compound & symmetry & theory & remark & net magnetic moment μ [Bohr magnetons per atom] \\
\hline
MoFe$_2$ Laves phase & - & r2SCAN meta-GGA & - & 1.79 \\
Nb$_2$MoO$_8$ & No. 1 & r2SCAN meta-GGA & - & 0.00 \\
InAsS4 & I-4 & r2SCAN meta-GGA & - & 0.00 \\
PbS2 & I4/mcm & r2SCAN meta-GGA & - & 0.00 \\
Ag$_2$GaBS$_4$ & No. 82 & r2SCAN meta-GGA & - & 0.00 \\
Mo$_4$N$_3$ & No. 139 & r2SCAN meta-GGA & - & 0.00 \\
RuCd$_8$Ge$_7$P$_{16}$ & No. 82 & r2SCANh & - & 0.00 \\
Fe7Ga3 & R-3m & r2SCAN meta-GGA & - & 1.78 \\
PrIO$_5$ & No. 15 & r2SCAN meta-GGA & 4f moments left out & 0.00 \\
Cu$_4$ZrS$_4$ & No. 121 & r2SCAN meta-GGA & - & 0.00 \\
zinc orthosilicate-IV & - & r2SCANh & - & 0.00 \\
ZrCu$_4$Si$_2$ & No. 136 & r2SCAN meta-GGA & - & 0.00 \\